Simulation summary

Q: What does r²SCAN+SOC give for hexagonal Mg4PtPdGe2 [P-6m2, hexagonal]?
A: The average DOS within approximately ±0.2 eV of the Fermi level is 0.214 states/eV per atom.

Task: estimate the r²SCAN result for orthorhombic Cs2Sn2Cl5I [Amm2, orthorhombic] (-2% biaxial strain in the (001) plane).
Answer: strain-induced change in total energy 5.117 meV/atom and average in-plane normal stress (+ tensile, − compressive) -1.141 GPa

Task: estimate the EAM (force field) result for hexagonal TiAg3 [P6_3/mmc, hexagonal] (-1% biaxial strain in the (0001) plane).
Answer: strain-induced change in total energy 2.270 meV/atom and average in-plane normal stress (+ tensile, − compressive) -2.163 GPa

Q: What does HSE give for hexagonal niobium monoselenide [P-6m2, hexagonal]?
A: The lowest ω_opt(Γ) (< 0 if imaginary) is 271.1 cm^-1.